Calculated properties

[DFT-PBEsol] AlInMgO4 (Cm), Cd-for-Al substitution (4-fold site), substitution level 1/4: ΔE_sub = 5.5 eV
[WC] α-tellurium(IV) oxide (P4_12_12), Hf-for-Te substitution, substitution level 1/8 (remark: doubtful: it includes the strain energy of another functional's geometry): ΔE_sub = -6.7 eV
[DFT-HSE06] beta-Y2Si2O7 (C2/m), Ru substituting for Si, 1 in 6: ΔE_sub = 7.8 eV
[DFT-r2SCAN] CuRh6Mg5 (C2/m), Pd-for-Rh substitution (next to 2 Cu, 6 Mg and 6 Rh), substitution level 1/12: ΔE_sub = -0.7 eV
[r2SCAN+D3(BJ)] SbAsTe3 (Pnma), Cl-for-Te substitution (next to 1 As and 2 Sb), substitution level 1/24 (remark: doubtful): ΔE_sub = -0.4 eV
[DFT-r2SCAN] RhW3B3 (Cmcm), C-for-B substitution (next to 2 B), substitution level 1/18: ΔE_sub = 2.5 eV
[r2SCAN+rVV10] 1T-platinum(IV) sulfide (P-3m1), Re-for-Pt substitution, substitution level 1/9: ΔE_sub = 0.9 eV
[MS1] HfGe2Si3N8 (C2/m), Sn substituting for Si (6-fold site), 1 in 6 (remark: doubtful: it includes the strain energy of another functional's geometry): ΔE_sub = 3.0 eV
[DFT-r2SCAN] InAgNi4 (F-43m), Au-for-Ni substitution, substitution level 1/16 (remark: not the ground state; doubtful): ΔE_sub = 0.2 eV
[DFT-HSE06] ordered RbAgSe0.5Te0.5 (P-6m2), Pt-for-Ag substitution (next to 3 Te), substitution level 1/8 (remark: doubtful: it includes the strain energy of another functional's geometry): ΔE_sub = 0.5 eV
[r2SCAN+rVV10] Co2Ti2Y (I4/mmm), Fe-for-Co substitution, substitution level 1/10: ΔE_sub = 0.8 eV
[DFT (LDA)] C15 TaCo2 (Fd-3m), Cr substituting for Ta, 1 in 8 (remark: doubtful: it includes the strain energy of another functional's geometry): ΔE_sub = 1.3 eV